Simulation summary

According to rVV10, the YMn2B2 (100) surface in I4/mmm (6.9 Å film) has a total magnetic moment per atom of 0.66 Bohr magnetons per atom.
According to HSE06, the hexagonal gadolinium oxysulfide (11-20) surface (7.6 Å film) has a total magnetic moment per atom of 2.80 Bohr magnetons per atom.
At the r2SCAN+rVV10 level, V3Fe2 in P4/mmm (remark: doubtful) shows a total magnetic moment per atom of 0.26 Bohr magnetons per atom.
According to HSE06, Fe5Co3PdNi in P4mm has a total magnetic moment per atom of 2.24 Bohr magnetons per atom.
At the LDA level, a thin film exposing the (101) face of FeAu4 (about 8 Å thick ({551} on the underlying cubic axes), with Ag for the outermost Au) shows a total magnetic moment per atom of 0.60 Bohr magnetons per atom.
At the HSE03 level, the PrAlH6 (11-20) surface in R-3m (6.3 Å film) shows a total magnetic moment per atom of 0.25 Bohr magnetons per atom.
At the HSE06 level, the Ta2MnFe (110) surface in P4/mmm (4.3 Å film) shows a total magnetic moment per atom of 0.66 Bohr magnetons per atom.
At the PBEsol+SOC level, the (110) surface of CsCl-type NpAs in Pm-3m (9.7 Å film) shows a total magnetic moment per atom of 1.81 Bohr magnetons per atom.
According to BEEF-vdW, an ultrathin sheet of CuV2F12 in P-1 (2 layers) has a total magnetic moment per atom of 0.07 Bohr magnetons per atom.
According to rev-vdW-DF2, a sheet of HfTaV2S8 in P2/m (1 layer) has a total magnetic moment per atom of 0.21 Bohr magnetons per atom.
At the HSE06 level, the CoPd4Al5 (110) surface in P4/mmm (8.5 Å film) shows a total magnetic moment per atom of 0.14 Bohr magnetons per atom.
According to PBEsol+SOC, the Ru2Co3 (001) surface in Immm (12.6 Å film) has a total magnetic moment per atom of 1.01 Bohr magnetons per atom.
According to PBEsol, Fe2Pt2PdMn2Ni in C2/m has a total magnetic moment per atom of 1.66 Bohr magnetons per atom.
At the r2SCAN level, the ScFeC2 (100) surface in P4/nmm (8.3 Å film) shows a total magnetic moment per atom of 0.52 Bohr magnetons per atom.
At the r2SCAN+rVV10 level, the CoNiZnGe (110) surface in F-43m (4.0 Å film) shows a total magnetic moment per atom of 0.47 Bohr magnetons per atom.
According to PBEsol, the Co4Ni3 (100) surface in Immm (3.6 Å film) has a total magnetic moment per atom of 1.33 Bohr magnetons per atom.